DFT results

## Ba₃Sb₂O₈ in R-3m
hybrid DFT (HSE06) results
Heyd–Scuseria–Ernzerhof (HSE06) bulk modulus B: 69 GPa
shear modulus calculated with the HSE06 hybrid functional: 26 GPa
Young's modulus calculated with HSE06: 70 GPa

## Y₂Cu₂Sn in Cmmm
DFT (r2SCAN) results
shear modulus μ: 34 GPa
elastic modulus: 89 GPa

## Ti₃NiN in Cmcm
DFT (r2SCAN) results
calculated bandgap: 0.00 eV

## Co3ZnC in Pm-3m
DFT (r2SCAN) results
shear modulus μ: 93 GPa
elastic modulus: 243 GPa

## Fe2Co3Al in Cmmm, (010) surface
DFT (r2SCAN) results
carbon adsorption energy calculated with the r²SCAN functional: 1.919 eV
E_ads of CH₃ (r2SCAN): 0.26 eV
E_ads(C) − E_ads(CH₃) (r²SCAN): 1.66 eV

## ZnAlBS₄ in I-4
HISS results
calculated bandgap energy Eg from HISS: 4.52 eV
calculated Eg^dir − Eg (HISS): 0.00 eV

## ordered AuGaTe₁.₅Se₀.₅ in C2
r2SCAN+rVV10 results
magnetization M: 0.00 μB per atom

## perovskite CsCaF₃
DFT (r2SCAN) results
average volume per atom: 18.4 Å³/atom

## ordered Mg₀.₂Zn₀.₈O in I-4m2
r2SCAN+rVV10 results
magnetization M: 0.00 μB per atom

## wurtzite CdTe in P6₃mc, silicon interstitial
r2SCAN+rVV10 results
volume change on inserting one Si atom: 15.5 Å3
change in total magnetic moment of the cell on adding one Si atom: 0.00 μB

## DyY2Ni in Pnma
DFT (r2SCAN) results
bulk modulus B: 52 GPa

## VSe₅ in P-1
r2SCAN+rVV10 results
E_form: -0.30 eV per atom